We ran PBE on Y3Sc3ReTe2 (space group P-62m) and found that its smallest principal plasma frequency is 1.71 eV, its ħω_p (largest principal component) is 1.92 eV, its square root of the Fermi-surface average of v_F² is 1.93 10⁵ m/s, its ρλ is 34.0 10⁻¹⁶ Ω m², its (ρλ)_min (best transport axis) is 27.6 10⁻¹⁶ Ω m² and its highest ρλ among the transport axes is 38.4 10⁻¹⁶ Ω m².
We ran r2SCAN on CrB-type YSi (space group Cmcm) and found that its smallest principal plasma frequency is 2.09 eV, its ħω_p (largest principal component) is 5.63 eV, its square root of the Fermi-surface average of v_F² is 5.10 10⁵ m/s, its ρλ is 17.7 10⁻¹⁶ Ω m², its (ρλ)_min (best transport axis) is 8.2 10⁻¹⁶ Ω m² and its highest ρλ among the transport axes is 57.3 10⁻¹⁶ Ω m².
When Co3Cu2Be2Al2 (space group I4/mmm, #139) is calculated with PBEsol, the smallest principal plasma frequency is 4.24 eV, the ħω_p (largest principal component) is 5.05 eV, the square root of the Fermi-surface average of v_F² is 6.94 10⁵ m/s, the ρλ is 15.3 10⁻¹⁶ Ω m², the (ρλ)_min (best transport axis) is 13.5 10⁻¹⁶ Ω m² and the highest ρλ among the transport axes is 20.9 10⁻¹⁶ Ω m².
When PtTe (space group R-3m) is calculated with r2SCAN+rVV10, the smallest principal plasma frequency is 4.91 eV, the ħω_p (largest principal component) is 6.64 eV, the square root of the Fermi-surface average of v_F² is 8.63 10⁵ m/s, the ρλ is 11.7 10⁻¹⁶ Ω m², the (ρλ)_min (best transport axis) is 10.1 10⁻¹⁶ Ω m² and the highest ρλ among the transport axes is 17.4 10⁻¹⁶ Ω m².
When Sc3Ru3BAs2 (space group P-62m, #189) is calculated with r2SCAN, the smallest principal plasma frequency is 1.07 eV, the ħω_p (largest principal component) is 4.56 eV, the square root of the Fermi-surface average of v_F² is 4.72 10⁵ m/s, the ρλ is 32.0 10⁻¹⁶ Ω m², the (ρλ)_min (best transport axis) is 12.2 10⁻¹⁶ Ω m² and the highest ρλ among the transport axes is 172.4 10⁻¹⁶ Ω m².
We ran PBE on ZrNiGeSi2 (space group Cmmm, #65) and found that its smallest principal plasma frequency is 1.87 eV, its ħω_p (largest principal component) is 3.20 eV, its square root of the Fermi-surface average of v_F² is 4.79 10⁵ m/s, its ρλ is 32.4 10⁻¹⁶ Ω m², its (ρλ)_min (best transport axis) is 26.0 10⁻¹⁶ Ω m² and its highest ρλ among the transport axes is 63.0 10⁻¹⁶ Ω m².
We ran r2SCAN on RaBa (space group Pm-3m, #221) and found that its smallest principal plasma frequency is 2.93 eV, its ħω_p (largest principal component) is 2.93 eV, its square root of the Fermi-surface average of v_F² is 4.61 10⁵ m/s, its ρλ is 27.1 10⁻¹⁶ Ω m², its (ρλ)_min (best transport axis) is 27.1 10⁻¹⁶ Ω m² and its highest ρλ among the transport axes is 27.1 10⁻¹⁶ Ω m².
We ran PBEsol on NaOs3O9 (space group P-3m1) and found that its smallest principal plasma frequency is 5.58 eV, its ħω_p (largest principal component) is 5.62 eV, its square root of the Fermi-surface average of v_F² is 6.11 10⁵ m/s, its ρλ is 9.9 10⁻¹⁶ Ω m², its (ρλ)_min (best transport axis) is 9.9 10⁻¹⁶ Ω m² and its highest ρλ among the transport axes is 10.0 10⁻¹⁶ Ω m².
We ran r2SCAN on LuPt2Te6 (space group P-3m1, #164) and found that its smallest principal plasma frequency is 2.00 eV, its ħω_p (largest principal component) is 2.98 eV, its square root of the Fermi-surface average of v_F² is 5.57 10⁵ m/s, its ρλ is 39.0 10⁻¹⁶ Ω m², its (ρλ)_min (best transport axis) is 32.3 10⁻¹⁶ Ω m² and its highest ρλ among the transport axes is 66.3 10⁻¹⁶ Ω m².
When Y2RuRhB4 (space group P2_1/m, #11) is calculated with PBE, the smallest principal plasma frequency is 1.75 eV, the ħω_p (largest principal component) is 2.47 eV, the square root of the Fermi-surface average of v_F² is 2.26 10⁵ m/s, the ρλ is 24.9 10⁻¹⁶ Ω m², the (ρλ)_min (best transport axis) is 20.9 10⁻¹⁶ Ω m² and the highest ρλ among the transport axes is 39.2 10⁻¹⁶ Ω m².
When NiPd2Be2 (space group I4/mmm, #139) is calculated with PBE, the smallest principal plasma frequency is 5.36 eV, the ħω_p (largest principal component) is 6.08 eV, the square root of the Fermi-surface average of v_F² is 6.58 10⁵ m/s, the ρλ is 10.4 10⁻¹⁶ Ω m², the (ρλ)_min (best transport axis) is 10.0 10⁻¹⁶ Ω m² and the highest ρλ among the transport axes is 11.3 10⁻¹⁶ Ω m².
We ran r2SCAN+rVV10 on RuGaAl (space group P4/mmm) and found that its smallest principal plasma frequency is 1.35 eV, its ħω_p (largest principal component) is 1.82 eV, its square root of the Fermi-surface average of v_F² is 2.56 10⁵ m/s, its ρλ is 64.5 10⁻¹⁶ Ω m², its (ρλ)_min (best transport axis) is 47.1 10⁻¹⁶ Ω m² and its highest ρλ among the transport axes is 79.2 10⁻¹⁶ Ω m².
We ran r2SCAN+rVV10 on LaBr (space group P63/mmc) and found that its smallest principal plasma frequency is 0.91 eV, its ħω_p (largest principal component) is 4.13 eV, its square root of the Fermi-surface average of v_F² is 5.58 10⁵ m/s, its ρλ is 25.1 10⁻¹⁶ Ω m², its (ρλ)_min (best transport axis) is 17.2 10⁻¹⁶ Ω m² and its highest ρλ among the transport axes is 271.3 10⁻¹⁶ Ω m².
We ran PBEsol on Y3Tc2Ge3 (space group Cmcm, #63) and found that its smallest principal plasma frequency is 1.45 eV, its ħω_p (largest principal component) is 3.42 eV, its square root of the Fermi-surface average of v_F² is 2.44 10⁵ m/s, its ρλ is 20.5 10⁻¹⁶ Ω m², its (ρλ)_min (best transport axis) is 11.6 10⁻¹⁶ Ω m² and its highest ρλ among the transport axes is 57.0 10⁻¹⁶ Ω m².
We ran PBE on V2MoB4 (space group Immm, #71) and found that its smallest principal plasma frequency is 4.45 eV, its ħω_p (largest principal component) is 5.45 eV, its square root of the Fermi-surface average of v_F² is 4.62 10⁵ m/s, its ρλ is 9.7 10⁻¹⁶ Ω m², its (ρλ)_min (best transport axis) is 7.9 10⁻¹⁶ Ω m² and its highest ρλ among the transport axes is 12.2 10⁻¹⁶ Ω m².
We ran PBEsol on Ca3Rh2Ge3 (space group Cmcm, #63) and found that its smallest principal plasma frequency is 1.90 eV, its ħω_p (largest principal component) is 3.90 eV, its square root of the Fermi-surface average of v_F² is 3.55 10⁵ m/s, its ρλ is 24.3 10⁻¹⁶ Ω m², its (ρλ)_min (best transport axis) is 12.1 10⁻¹⁶ Ω m² and its highest ρλ among the transport axes is 50.8 10⁻¹⁶ Ω m².